First-principles data

The reaction Al-O + HF → Al-F + H-O of one molecule with one Al-O bond in Al2SiO5 glass (scissile bond 1.72 Å, one site picked for a low-lying TS, Al reaction center bound to 4 O, departing O bound to 1 Si and 1 Al at 156° from the scissile bond) was studied in rev-vdW-DF2 on r²SCAN+rVV10 geometries (remark: the same calculation in r2SCAN+rVV10 missed its lab check on reaction energies; a learned potential made the glass; other bonds change too; the search is unsure in glasses with a metal; the molecule splits at another bond first; the attacked bond doesn't fully break), where its reaction energy ΔE referenced to the isolated molecule and the bare glass, negative if favorable equals -1.28 eV.

A step-edge kink (close-packed B step with triangular microfacets) on the (111) facet of rhodium metal (space group Fm-3m, cubic) (calculated on vicinal (13 15 7) with 7.7 Å wide terraces and a kink–kink distance of 9.3 Å, no reconstruction) was studied in RPBE on rescaled PBEsol geometries (remark: the same calculation in r2SCAN+rVV10 missed its lab check), where its energy cost of forming a single kink equals 233 meV, its inverse linear density of thermal kinks estimated at 25 °C with no kink–kink interaction equals 1200 nm, its inverse linear density of thermal kinks estimated at 200 °C with no kink–kink interaction equals 41 nm and its inverse linear density of thermal kinks estimated at 400 °C with no kink–kink interaction equals 7.7 nm.

Within LC-ωPBE-D3(BJ)/SMD//B3LYP-D4, HF2⁻ attack on an Al(OH)2(H2O)-NHAl(OH)2(H2O) cluster representing AlN with Al–N bond rupture in aqueous medium (microsolvated by 3 extra waters, 1 mol/L etchant, metal binds the entering ligand first) (remark: this method missed its lab check; includes the metal's uptake of water; the metal may hold too few waters; forms with a further bridge, which can be much lower, were left out) is found to have a ΔG of the reactant complex vs. separated reactants (25 °C) of -0.5 kJ mol⁻¹, a Gibbs energy of activation Δ‡G for TS1 measured from the isolated reactants (formation of the Al-F bond, 25 °C) of 32.1 kJ mol⁻¹, a G_rel of the 1st intermediate (intact bond, new metal-bound group other than H2O, T = 25 °C, referenced to separated reactants) of -27.5 kJ mol⁻¹, a Gibbs free energy of TS2 (Al–F bond formation) relative to the separated reactants at 25 °C of 15.8 kJ mol⁻¹, a Gibbs free energy change at 25 °C from the separated reactants to the second intermediate, with the bond intact and a new non-water ligand on the metal center of -53.2 kJ mol⁻¹ and a Gibbs energy ΔG of the Al–N bond-breaking transition state TS3 at 25 °C referenced to infinitely separated reactants of -7.2 kJ mol⁻¹.

gaseous In(OMe)⁻ (doublet, anion of: methoxoindium) was studied in ωB97X-D3(BJ) (remark: more diffuse functions might bind the anion more), where its r(In-O) equals 2.103 Å.

Within HSE06 hybrid DFT, a single N-for-O substitution in an amorphous oxide with cation composition In:Ga:Zn = 10:1:1 (O site, first-shell In at 2.09, 2.15, 2.26 and 2.42 Å in the undefected cell) (remark: a learned potential made the glass; not checked against measurements, and a related check on crystals missed; a single hole may be bound too weakly; one site in one model; includes a lasting rearrangement of the glass) is found to have an effective electron correlation energy (U) of -0.51 eV.

A surface O atom (bonded to 3 Zn, and to Hf of the adsorbate; 1.1 Å below the adsorbate-free surface's top heavy atom; one of 2 alike) beside the adsorbed product of the step Hf(NMe2)3* → Hf(NMe2)2* + NMe2* (earlier: Hf(NMe2)4 dissociates at its bond to NMe2) on bare wurtzite ZnO(10-10) surface (at a coverage of 0.75/nm²) was studied in HSE06 ΔSCF on r²SCAN+rVV10 geometries (remark: its lab check passed, but had no case like this; the product may have lower forms), where its O 1s binding energy (referenced to the vacuum level of the adsorbate-free surface, calibrated to one measured line) equals 535.47 eV and its binding energy offset of the oxygen 1s photoemission peak from the substrate's own peak equals 0.10 eV.

Within LAK on r²SCAN geometries, an O atom (of a hydroxyl; neighbours Ga at 1.85 Å (which has 4 O), In at 2.13 Å (5 O); H at 0.999 Å; 1.0 Å from the defect) at interstitial H (charge -1; as a hydroxyl; nearest metals Ga at 2.5 Å, Ga at 2.6 Å, Ga at 2.6 Å, In at 2.7 Å and Ga at 3.4 Å) in a-In–Ga–Zn–O with cation ratio In:Ga:Zn = 1:2:1 (remark: such values missed their lab check; a learned potential made the glass; metals trap two of the electrons, and in HSE06 such forms are almost never as stable as charge +1; includes a lasting rearrangement of the glass; the sign means little, as η is near 1) is found to have an electric quadrupole coupling constant C_Q of the O-17 nucleus of 5.07 MHz and an asymmetry ηQ of the quadrupole coupling tensor of 0.95.

Within transition-state theory on rev-vdW-DF2//r²SCAN+rVV10, the reaction [C2H5O]* + MoF6 → F* + [C2H5O]MoF5 at a full inhibitor layer of ethanol (bound by EtOH + OH* → C2H5O* + H2O; 3.4 per nm²) on amorphous SiO2 with 4.1 OH per nm² (1.45 nm² cell, gas at 10 Pa) (remark: not checked against measurements; one patch of a glass that a learned potential made; the slab has a lower form; with estimated vibrations) is found to have a log10(net TOF / s⁻¹) at 250 °C, without competing reactions of -7.0, a log10(net TOF / s⁻¹) at 400 °C, without competing reactions of -5.5 and a log10(net TOF / s⁻¹) at 550 °C, without competing reactions of -4.5.